Calculated properties

1. Hg1 K1 Te1 Tl1(110) slab (F4̄3m), slab thickness = 8.5 Å: r²SCAN (remark: doubtful: the cells may differ in a second way, such as a distortion that only some of them made, so their differences needn't come from the stated change) surface energy 0.20 J/m2
2. Mo1 Ta3(100) slab (Pmma), slab thickness = 11.5 Å: r²SCAN surface energy 2.71 J/m2
3. VPd5Au2 (I4/mmm), (100) surface, 9.8 Å film: GGA-PBEsol surface energy 1.82 J/m2
4. Ir1 Ru5(101̄0) slab (P6̄2m), slab thickness = 16.2 Å: r²SCAN surface energy 3.69 J/m2
5. Al1 B1 N1 P1(112̄0) slab (P3m1), slab thickness = 7.9 Å: PET-OMat-S+D3(BJ) (machine-learned potential) surface energy 1.68 J/m2
6. Co1 Pt2 W1(100) slab (I4/mmm), slab thickness = 3.8 Å: EAM (force field) surface energy 2.41 J/m2
7. Ca6 O1 Sn2(0001) slab (P3̄m1), slab thickness = 11.3 Å: MACE-MPA-0 (machine-learned potential) surface energy 0.57 J/m2
8. Ge1 Ru1 Si1(100) slab (P4/nmm), slab thickness = 10.2 Å: GGA-PBEsol surface energy 1.43 J/m2
9. Hf1 Mg2 Pt3(101̄0) slab (P3̄m1), slab thickness = 7.9 Å: r²SCAN surface energy 1.63 J/m2
10. Al1 Mo6 Ti2(110) slab (C2/m), slab thickness = 8.3 Å: r²SCAN surface energy 2.83 J/m2
11. Co1 P2 W1(112̄0) slab (P6₃/mmc), slab thickness = 4.9 Å: GGA-PBEsol surface energy 2.45 J/m2
12. Ag1 Ti1 Zr1(101) slab (P4/nmm), slab thickness = 9.7 Å: r2SCAN+D3(BJ)-ATM surface energy 2.08 J/m2
13. Nb3 Pd1(010) slab (Cmmm), slab thickness = 4.4 Å: r2SCAN+SOC surface energy 2.16 J/m2
14. Hf1 Ni1 Si3(010) slab (Cmmm), slab thickness = 10.1 Å: HSE (remark: doubtful: it includes the strain energy of another functional's geometry) surface energy 2.03 J/m2
15. As1 P1 Sr2 Zn1(100) slab (P2₁/m), slab thickness = 7.0 Å: PBEsol+D3(BJ) (remark: doubtful: it includes the strain energy of another functional's geometry) surface energy 0.68 J/m2
16. Al1 Pd1 Sr2(112̄0) slab (R3m), slab thickness = 8.7 Å: r²SCAN surface energy 0.65 J/m2
17. Pb2SnS3 (Immm), (001) surface, 6.2 Å film: DFT-LDA (remark: doubtful: it includes the strain energy of another functional's geometry) surface energy 0.66 J/m2
18. B5PAs2Sb2 (Imm2), (010) surface, 6.9 Å film: r²SCAN surface energy 1.37 J/m2
19. Ca2W2N5 (C2/m), (001) surface, 5.7 Å film: r2SCAN+D3(BJ) surface energy 1.13 J/m2
20. KCO₂H(100) slab (Cmcm), slab thickness = 11.7 Å: SevenNet-l3i5 (machine-learned potential) surface energy 0.24 J/m2
21. As1 N2 S1 Zr4(112̄0) slab (P6̄m2), slab thickness = 5.1 Å: DFT-LDA (remark: doubtful: it includes the strain energy of another functional's geometry) surface energy 1.99 J/m2
22. monoclinic AlNbO4 (C2/m), (110) surface, 10.7 Å film: r²SCAN surface energy 0.99 J/m2
23. Au1 Cu2 Zn1(100) slab (I4̄m2), slab thickness = 9.4 Å: optB88-vdW (remark: doubtful: it includes the strain energy of another functional's geometry) surface energy 1.35 J/m2
24. F1 H4 Na5(110) slab (C2/m), slab thickness = 9.5 Å: HSE surface energy 0.58 J/m2
25. Ge1 V1 Y1(100) slab (P4/nmm), slab thickness = 9.6 Å: SevenNet-l3i5 (machine-learned potential) surface energy 1.40 J/m2
26. Al2 Rh1(101̄0) slab (P6̄2m), slab thickness = 6.1 Å: r2SCAN+SOC surface energy 1.81 J/m2
27. Cd2 Hg1 Se2 Te1(010) slab (Cm), slab thickness = 8.8 Å: PET-OMat-S (machine-learned potential) surface energy 0.18 J/m2
28. Mo1 Ru1 V1(100) slab (P4/nmm), slab thickness = 6.0 Å: r²SCAN surface energy 3.05 J/m2
29. SrTe3 (P-421m), (100) surface, 11.6 Å film: GGA-PBEsol surface energy 0.23 J/m2
30. Ag1 Ba1 Ga1 Mg1(112̄0) slab (R3m), slab thickness = 9.4 Å: HSE (remark: doubtful: it includes the strain energy of another functional's geometry) surface energy 0.60 J/m2
31. Al1 Mo1 Ru1(110) slab (I4mm), slab thickness = 6.2 Å: HSE12s (remark: doubtful: it includes the strain energy of another functional's geometry) surface energy 2.71 J/m2
32. As2 B4 P1 Sb1(112̄0) slab (R3m), slab thickness = 6.8 Å: HISS+SOC (remark: doubtful: it includes the strain energy of another functional's geometry) surface energy 1.51 J/m2